Calculated properties

Within harmonic transition-state theory on optB88-vdW//rev-vdW-DF2, the reaction TiI4* + H* → TiI3* + HI* on Al-terminated Al3Ti(110) precovered with 17.1 H per nm² (1.4 nm² cell) (remark: the same calculation in rev-vdW-DF2 missed its lab check on clean surfaces' barriers; the surface itself rearranges; the layer rearranges into a higher form than its reference, and a lower one may exist; an adsorbed state may be short-lived; it may split as it lands; close to its periodic image, so may depend on the cell's size; the search may have missed a lower arrangement of the layer; may be too fast, as any rise to the separated fragments isn't counted) is found to have a log10 of the forward rate constant in s⁻¹ at 200 °C, per site at unit coverages of -1.5, a log10 of the forward rate constant in s⁻¹ at 300 °C, per site at unit coverages of 1.1 and a log10 of the forward rate constant in s⁻¹ at 400 °C, per site at unit coverages of 2.9.
The band of the symmetric N-H stretch of NH2 bonded to Hf and N (one mode per cell) at the reacting site after the step N-HfCl3* + N2H4 → N-HfCl2(NHNH2)* + HCl (earlier: HfCl4 binds at N-H and loses Cl as HCl) on β-Si3N4(0001) with 6.0 NH2 and 6.0 NH per nm² (1.5 nm² cell) was studied in r²SCAN+rVV10 (remark: not checked against measurements; the product may have lower forms), where its out-of-plane IR intensity per cell equals 0.0 km/mol.
An O atom (neighbours Zn at 1.89 Å (which has 4 O), Zn at 1.90 Å (4 O), Zn at 2.05 Å (4 O), Zn at 2.05 Å (4 O)) in amorphous 1:3:6 indium-gallium-zinc oxide (defect-free, melt-quenched sample 7, broadened by 1 eV, energy scale aligned to the experimental peak of ZnO) was studied in r²SCAN with half a core hole (remark: not checked against measurements; a learned potential made the glass), where its σ_peak (O K-edge absorption, 1st of 5 peaks) equals 1.22 Mb, its oxygen K-edge photoabsorption cross section at peak 2 of 5 equals 1.06 Mb, its O K-edge XANES intensity at the top of peak 3 of 5 (as a cross section) equals 0.62 Mb, its O K-edge XAS intensity at the top of peak 4 of 5 (as a cross section) equals 0.69 Mb and its O K-edge XAS intensity at the top of peak 5 of 5 (as a cross section) equals 0.69 Mb.
Li-Sc co-doped h-BN-like ZnO (4.17% Li, 4.17% Sc of cation sites), constrained to be planar (fully relaxed Zn₄₄Li₂Sc₂O₄₈ supercell, one special quasi-random structure) was studied in r²SCAN+rVV10, where its effective coordination number of Zn equals 4.4, its mean Zn bond length equals 2.023 Å, its effective coordination number of Li equals 4.2, its mean Li bond length equals 2.034 Å, its effective coordination number of Sc equals 4.8 and its mean Sc bond length equals 2.039 Å.
[Fe(C₆H₄O₂)₃]³⁻(aq) (octahedral, sextet, ligand bound by 6 phenolic O; ligand, in any protonation state: catecholate) was studied in ωB97M-V/SMD//B3LYP-D4 with no outer waters, where its Wiberg bond order between Fe and the ligand's phenolic O equals 0.29.
Within HSE06 on r²SCAN geometries, an O atom (bonded to 4 In; 2.74 Å from the defect) at an O vacancy with one H 3.5 Å away (charge -1; as H on metal; the missing O was bonded to 2 In and 1 Ga; the metals nearest to the vacant site are In at 1.7 Å, In at 1.8 Å, In at 2.1 Å, In at 3.0 Å and In at 3.6 Å) in amorphous 4:1:1 indium-gallium-zinc oxide (remark: such values missed their lab check; a learned potential made the glass; it may ionize in a larger cell; metals trap two of the electrons, and in HSE06 such forms are almost never as stable as charge +1) is found to have a ¹⁷O quadrupolar coupling constant C_Q of 3.37 MHz.
Within RPBE//rev-vdW-DF2, Al(N(CH₃)₂)(Me-amd)(ads) → Al(N(CH₃)₂)(ads) + Me-amd(ads) on RuAl(110) (Al/Ru termination) (Me-amd: N,N'-dimethylacetamidinate) (remark: this method puts whole depositions too far uphill) is found to have a reaction energy relative to isolated adsorbed species, without coadsorbate interactions of 0.22 eV.
The reaction Zn-O + HF → Zn-F + H-O of one molecule with one Zn-O bond in glassy ZnSnO₃ (3-bond average, typical sites) was studied in r²SCAN+rVV10 (remark: this method missed its lab check on reaction energies; a learned potential made the glass; the search is unsure in glasses with a metal; many such bonds gave no path; at some sites the attacked bond doesn't fully break; at some sites it includes a lasting rearrangement of the glass), where its product-state energy with the free molecule plus empty glass as the zero of energy (negative = more stable) equals -0.15 eV.
Within LDA, Hf₀.₅Zr₀.₅O₂:Y (Pca2₁, 12.5% cation-site substitution, 3.12% of O sites vacant for charge balance) ((111)-oriented film at 0% biaxial strain, single Hf₁₄Zr₁₄Y₄O₆₂ special quasirandom structure, lowest unconstrained polarization-switching path found for 32 formula units) (remark: not checked against measurements) is found to have a switching barrier Eb of 62.6 meV per formula unit.
Within ωB97M-V/SMD//B3LYP-D4, Si–N bond cleavage in Si(NH₂)₂F-N(SiH₃)₂ (a silicon nitride cluster model) by OH⁻ with N(CH₃)₄⁺ in aqueous solution (with 3 extra water molecules treated explicitly, 1 mol L⁻¹ preassembled etchant, via an associative pathway) (remark: this method missed its lab check) is found to have a ΔE_elec of the reactant complex vs. separated reactants of -41.0 kJ mol⁻¹, an electronic energy of the first transition structure (Si–O formation accompanied by H transfer) measured from the reactants at infinite separation of -30.1 kJ mol⁻¹, an electronic energy of the adduct intermediate relative to the separated reactants of -105.5 kJ mol⁻¹, an electronic energy of TS2 (Si-N bond cleavage and H transfer) relative to the separated reactants of -42.6 kJ mol⁻¹ and an electronic energy of the product complex relative to the isolated reactants of -106.2 kJ mol⁻¹.
a shorted capacitor of polar (Pca21) ZrO2 (001) between W(110) electrodes (8 cation planes thick, bcc W strained to fit the film, abrupt single-domain model, polarization counted from cubic fluorite, with 1/2 O added and 1/2 H added for each outermost cation at its top interface, polarized toward the top interface) was studied in RPBE on r²SCAN+rVV10 geometries (remark: not checked against measurements), where its out-of-plane electric field Ez inside the film (negative if antiparallel to P) equals -1.0 MV/cm.
Within r2SCAN, tantalum diffusing by the vacancy mechanism in hafnium diboride (HfB₂) (P6/mmm, hexagonal) (substitutional on the Hf site, paired with V_Hf) (remark: not checked against measurements; may not be converged with the cell's size) is found to have a binding energy of the solute–vacancy pair (positive values mean binding) of 0.35 eV.
HfH(NH2)Cp adsorbed on Hf/N-terminated HfN(100) was studied in rev-vdW-DF2 (remark: this method missed its lab check), where its ΔE_form (ref. Hf(s), CH₄(g), NH₃(g), H₂(g)) equals 1.89 eV.
Within r2SCAN, an O atom (bonded to 2 Ga and 1 Zn at 1.85 to 1.97 Å) in amorphous Ga-Zn oxide (Ga:Zn = 1:5) (defect-free, quenched sample 5) (remark: such values missed their lab check; a learned potential made the glass) is found to have a ¹⁷O quadrupolar coupling constant C_Q of 5.44 MHz and a quadrupole asymmetry parameter η of 0.75.
the insertion reaction SiH(CH₃)₃ + GeH₂ → CH₃Si(CH₃)₂GeH₃ in the gas phase was studied in ωB97X-D3(BJ), where its Hirshfeld (stockholder) charge of silicon in the product equals 0.30 e and its Hirshfeld (stockholder) charge of germanium in the product equals 0.14 e.
Within r2SCAN, O interstitial in amorphous In-Ga-Zn-O (In:Ga:Zn = 2:1:2) (where the defect of charge 0 is a peroxide species, first O coordinated to Zn at 1.95 Å and In at 2.14 Å, second to In at 2.17 and 2.34 Å) (remark: a learned potential made the glass; not checked against measurements, and a related check on crystals missed; the RPA puts such levels lower in energy; one site in one model) is found to have a trap depth Ec − Et (2−/0) of 0.53 eV.
Within r²SCAN+rVV10, yttrium-doped wurtzite AlN (33.3% of cation sites) (+1% biaxially strained (0001) film, disorder represented by a single Al₃₂Y₁₆N₄₈ SQS, concerted polarization flip through the flat-layered hexagonal structure) (remark: this method missed its lab check; real films switch at far lower fields) is found to have an intrinsic coercive field for forward switching, from the steepest slope of the energy path of 26.6 MV/cm and an ideal coercive field from the steepest point of the switching energy profile, backward of 26.9 MV/cm.
An ordered monolayer of the amine C4H11N (R-NH2 → RNH2*, R = butyl) on bare monoclinic ZrO2(001) (2.48 molecules per nm², 2 per cell) was studied in rev-vdW-DF2 (remark: this kind of calculation missed its lab check; such changes were mostly too negative; the surface may rebuild to a lower form; includes a rearrangement of the surface), where its coating-induced work function change Δφ from the vacuum level shift under flat-band conditions equals -1.51 eV.
Within transition-state theory on rev-vdW-DF2 with r²SCAN+rVV10's prefactor, a single Co adatom on monolayer MoSe₂ (remark: the same calculation in r2SCAN+rVV10 missed its lab check on barriers; assumes that the spin changes freely along the path) is found to have a Γ_hop per path in the easiest direction at 25 °C of 3.4e-06 s⁻¹, a Γ_hop per path in the easiest direction at 100 °C of 0.022 s⁻¹, a Γ_hop per path in the easiest direction at 250 °C of 520 s⁻¹ and a Γ_hop per path in the easiest direction at 400 °C of 140000 s⁻¹.
Within HSE06 ΔSCF on r²SCAN+rVV10 geometries, a Pt atom (bonded to 4 C, and to As of the surface) of intact adsorbed Pt(MeCp)Me3 on clean (110) surface of GaAs (adsorbed at an areal density of 0.74/nm²) (remark: its lab check passed, but had no case like this; partly dissociated, with a bond stretched by over 18%; its calibration, in a metal, may not carry over; less sure for a transition metal in a compound) is found to have a Pt 4f7/2 binding energy (referenced to the vacuum level of the adsorbate-free surface, calibrated to one measured line) of 78.32 eV.
The band of the scissor of CH2 bonded to C and N (mixed with the antisymmetric deformation of CH3 bonded to C; one mode per cell) at the reacting site before the step O-Hf(NEtMe)(OH)2* + H2O → O-Hf(OH)3* + HNEtMe (earlier: Hf(NEtMe)4 binds at O-H and loses NEtMe as HNEtMe, then H2O replaces the grafted group's NEtMe with OH, releasing HNEtMe (twice)) on alpha-cristobalite SiO₂ (101) surface carrying 4.9 × 10¹⁴ single silanols/cm² (1.6 nm² surface cell) was studied in rev-vdW-DF2 (remark: such values missed their lab check in r2SCAN+rVV10), where its harmonic wavenumber equals 1427 cm⁻¹.
An ordered monolayer of the carboxylic acid C19H38O2 (R-COOH → RCOO* + ½ H2, R = octadecyl) on clean Co(0001) single-crystal surface was studied in r²SCAN+rVV10 on rev-vdW-DF2 geometries (remark: not checked against measurements; a small difference, which magnifies errors), where its energy change per molecule added on taking the packing density from 3.81 to 4.76 per nm² (negative if energy is released) equals -2.6 eV and its energy change per molecule added on taking the packing density from 4.76 to 5.44 per nm² (negative if energy is released) equals -2.8 eV.
Within HSE06, an O vacancy near the interface in HfO₂/SiO₂/Si(001) (d = 1.7 Å into a-SiO₂ from the second SiO₂–HfO₂ interface (#3), 2 Si nearest neighbours) (remark: one site in one model) is found to have an integrated spin density in charge state +1 of 1 μ_B, a shortest Si···Si separation across the vacancy, charge state +1 of 3.84 Å and a Hirshfeld spin population of the most spin-polarized atom, Si, charge state +1 of 0.62 μ_B.
the aqueous cleavage of the Si-N bond of Si(OH)3-NHSi(NH2)3 (a cluster model of silicon nitride) by H3PO4 (3 further explicit waters, etchant at 1 mol/L, associative path) was studied in ωB97M-V/SMD//B3LYP-D4 (remark: this method missed its lab check; the change with temperature is unreliable; ωB97M-V's Si-N barriers are far below those from measured etch rates), where its activation free energy at 80 °C (largest rise from the reactants or any earlier minimum) equals 51.0 kJ mol⁻¹, its common logarithm of the transition-state theory (TST) rate per bond per second in 1 molar etchant at 80 °C equals 5.3, its activation free energy at 160 °C (largest rise from the reactants or any earlier minimum) equals 62.1 kJ mol⁻¹ and its common logarithm of the transition-state theory (TST) rate per bond per second in 1 molar etchant at 160 °C equals 5.5.
SiF₂N(CH₃)₂* → N(CH₃)₂* + SiF₂* on the Mo/Si-terminated tetragonal MoSi₂(110) surface was studied in RPBE//rev-vdW-DF2 (remark: not checked against measurements), where its reaction energy relative to isolated adsorbed species, without coadsorbate interactions equals 0.47 eV.
Ca on Ga's site next to Fe on Ga's site in beta-Ga2O3 (C2/m) (in its lowest form at each charge) was studied in r2SCAN (remark: the supercell may bias an open shell's anisotropy; not checked against measurements), where its minimum eigenvalue of the elastic dipole tensor P(q = -1), electron chemical potential at the VBM (positive for a defect that expands the host) equals 15.1 eV, its middle eigenvalue of the elastic dipole tensor, charge state -1, EF at the valence band maximum (positive for lattice expansion) equals 16.3 eV and its P_max(q = -1, EF = E_VBM), largest eigenvalue of the elastic dipole tensor (positive = expansion) equals 18.3 eV.
Within r²SCAN+rVV10, perovskite BaZrO₃ with 1 Mg substituting for Zr and 1 O vacancy per 8 formula units (lowest in energy of the arrangements tried, relaxed to σij = 0, P4mm space group) (remark: not checked against measurements; its symmetry isn't settled) is found to have a normalised weight w_O at the valence band edge of 0.98, an O weight at the conduction band minimum (CBM) of 0.42, a Ba weight at the conduction band minimum (CBM) of 0.27, a Zr weight at the conduction band minimum (CBM) of 0.26 and a Mg weight at the conduction band minimum (CBM) of 0.05.
Within optB88-vdW//rev-vdW-DF2, the elementary step CH₃C(O)₂CHC(O)O* + * → CH₃C(O)₂CC(O)O* + H* on Rh(100) (remark: not checked against measurements) is found to have a reaction energy relative to isolated adsorbed species, without coadsorbate interactions of 0.18 eV.
Within PBEsol, Bi/Al(100), single adatom at a close-packed step (remark: the same calculation in r2SCAN+rVV10 missed its lab check on metal adatoms) is found to have an E_ads at the step foot (vs. free atom, negative = bound) of -3.618 eV.
Yttrium substituting for hafnium (YHf) in hafnium silicate (HfSiO₄) (I4₁/amd, tetragonal) (charge 0, spin 1/2, about C1 symmetry, nucleus: Si with 4 O at 1.61 to 1.66 Å, 2.91 Å from the atom with the most spin) was studied in HSE06 (remark: the defect's images may have set the spin's place; the isotropic part lacks core polarization), where its weakest principal silicon-29 hyperfine coupling equals 11.7 MHz, its ²⁹Si A-tensor principal component of second-largest magnitude equals 13.2 MHz and its ²⁹Si principal hyperfine coupling constant of largest magnitude equals 13.5 MHz.
the Si–O bond-breaking reaction of SiF₃-OHf(OH)₃ (a molecular model of hafnium silicate) with HF and H₃O⁺ acting together in water (with 3 extra water molecules treated explicitly, 1 mol L⁻¹ preassembled etchant, via an associative pathway) was studied in LC-ωPBE-D3(BJ)/SMD//B3LYP-D4 (remark: this method missed its lab check; includes the metal's uptake of water; the metal may hold too few waters; forms with a further bridge, which can be much lower, were left out), where its Gibbs free energy of association of the separated reactants into the reactant complex at 25 °C equals -77.6 kJ mol⁻¹, its ΔG‡(TS1) vs. separated reactants (Si–F formation, 25 °C) equals -50.5 kJ mol⁻¹, its ΔG(INT1, adduct) at 25 °C relative to separated reactants equals -86.8 kJ mol⁻¹, its Gibbs free energy change from the isolated reactants to the second transition state (involving 2 H transfers) at 25 °C equals -52.2 kJ mol⁻¹, its Gibbs free energy of the second intermediate (adduct) relative to the separated reactants at 25 °C equals -63.3 kJ mol⁻¹ and its ΔG(TS3, Si–O formation) vs. separated reactants at 25 °C equals -51.7 kJ mol⁻¹.
One impact of a neutral 15 eV Ar atom on clean Si₀.₅Ge₀.₅(100) p(2x2) slab with tilted dimers (normal incidence, impact line 0.80 Å from a top Ge atom and 1.81 Å from another Ge atom 1.5 Å below the top, slab at 0 K) was studied in r2SCAN (remark: not checked against measurements; one trajectory, not a mean), where its energy of the relaxed post-impact slab and all outgoing species at rest, relative to the initial slab plus the isolated projectile equals 0.37 eV.